{"compound": "SbAlSe3", "space_group": "P3m1", "method": "PBE+D3(BJ)", "polycrystalline shear modulus in the Voigt-Reuss-Hill approximation [GPa]": 15.47, "Hill-averaged Young's modulus [GPa]": 40.34, "elastic stiffness coefficient c11 [GPa]": 75.67, "elastic stiffness coefficient c12 [GPa]": 27.74}
{"compound": "HfTiO4", "space_group": "I-4m2", "system": "(100) surface, 5.8 Å film", "method": "GGA-PBE", "electron affinity [eV]": 4.0}
{"compound": "beta-WP2", "method": "GGA-PBE", "density of electronic states g(E) within roughly 0.4 eV on either side of the Fermi level [states/eV per atom]": 0.190}
{"compound": "(110)-oriented SnTiO4 surface", "space_group": "I41md", "system": "d_slab = 9.5 Å", "method": "HSE", "electron affinity [eV]": 5.1}
{"compound": "Bi2Sb2STe5", "space_group": "Cm", "system": "neutral native Sb interstitial (Sb_i), 30-atom cell, chemical potentials of the pure elements", "method": "LDA", "remark": "doubtful: it includes the strain energy of another functional's geometry", "defect formation energy [eV]": 1.2}
{"compound": "AlBN2", "space_group": "Amm2", "method": "LDA", "remark": "doubtful: the cell and its end members may not have kept one structure", "excess enthalpy over a mechanical mixture of P-6m2 BN and P-6m2 AlN [meV atom⁻¹]": 208.6}
{"compound": "(100)-oriented HfGeO4 surface", "space_group": "Cmmm", "system": "d_slab = 13.2 Å", "method": "BLYP", "electron affinity [eV]": 6.6}
{"compound": "(11-20)-oriented Al2NP surface", "space_group": "P3m1", "system": "d_slab = 8.6 Å", "method": "HSE", "calculated band gap [eV]": 2.0}
{"compound": "(100)-oriented Cu3In2AlO6 surface", "space_group": "C2/m", "system": "d_slab = 7.1 Å", "method": "MACE-MPA-0+D3(BJ) (machine-learned potential)", "surface energy [J/m²]": 1.9}
{"compound": "Li2NbBiO6", "space_group": "R-3", "method": "PBE0@PBE", "calculated smallest direct gap [eV]": 3.616}
{"compound": "KSbO3", "space_group": "R-3", "system": "(11-20) surface, 5.5 Å film", "method": "r²SCAN", "electron affinity [eV]": 3.5}
{"compound": "FePt2Ni", "space_group": "Pmmm", "method": "GGA-PBEsol", "Poisson's ratio (Hill)": 0.309, "longitudinal wave velocity of the polycrystalline aggregate [km/s]": 4.876, "polycrystalline shear wave velocity [km/s]": 2.566, "θD^el [K]": 362.2}
{"compound": "Zr3Al", "system": "(0001) film, about 10 Å thick, with Na for the outermost Zr", "method": "optB88-vdW", "density of electronic states g(E) within roughly 0.2 eV on either side of the Fermi level [states/eV per atom]": 0.939}
{"compound": "BAs", "space_group": "P3m1", "system": "sheet, 4 layers", "method": "HSE06@PBE", "remark": "doubtful", "electron affinity [eV]": 4.1}
{"compound": "Hf2Ga", "space_group": "I4/mcm", "method": "TPSS", "density of electronic states g(E) within roughly 0.4 eV on either side of the Fermi level [states/eV per atom]": 0.914}
{"compound": "HfZr3N4", "space_group": "Pmmm", "method": "GGA-PBE", "a [Å]": 3.238, "unit-cell parameter b [Å]": 4.579, "c-axis length [Å]": 6.488}
{"compound": "Mo2GaC MAX phase", "space_group": "P63/mmc", "system": "under -0.75% of biaxial strain in the (0001) plane (on the ordered crystal's own axes)", "method": "LDA", "density of electronic states g(E) within roughly 0.4 eV on either side of the Fermi level [states/eV per atom]": 0.569}
{"compound": "SnNbVS6", "space_group": "Cm", "system": "2D sheet, 1L", "method": "PBE+D3(BJ)", "average nearest-neighbor distance [Å]": 2.428, "thickness between the outermost atoms [Å]": 3.045, "a [Å]": 3.411, "unit-cell parameter b [Å]": 18.20}
{"compound": "VSn3S8", "space_group": "P-3m1", "system": "2D sheet, 1L", "method": "LDA", "DOS spin polarization near EF [%]": 87.89, "largest single-site spin moment (m_max) [Bohr magnetons]": 1.018}
{"compound": "(100)-oriented Si3GeSn2 surface", "space_group": "Imm2", "system": "H-terminated 6.1 Å slab", "method": "GGA-PBEsol", "IP [eV]": 4.6}
{"compound": "Ti2NbTa2C5", "space_group": "Cm", "system": "neutral Ti-on-Ta antisite defect (Ti_Ta) (site 1 of 2), 30-atom supercell", "method": "GGA-PBEsol", "density of electronic states g(E) within roughly 0.4 eV on either side of the Fermi level [states/eV per atom]": 0.307}
{"compound": "(100)-oriented orthorhombic SrZrO3 surface", "space_group": "Pnma", "system": "d_slab = 8.7 Å", "method": "HSE06@PBE", "remark": "doubtful: a single step from semilocal orbitals may not be sound here", "calculated smallest direct gap [eV]": 5.279}
{"compound": "TiSnS4", "system": "(110) thin film, thickness ≈ 8 Å, indices referred to the ordered cell, Se substituted for the outermost S", "method": "LDA", "calculated smallest direct gap [eV]": 0.508}
{"compound": "Ba2IrO4", "space_group": "I4/mmm", "system": "P substituting for O (next to 1 Ir), 1 in 20", "method": "GGA-PBEsol", "remark": "doubtful: it includes the strain energy of another functional's geometry", "ΔE_sub [eV]": 4.6}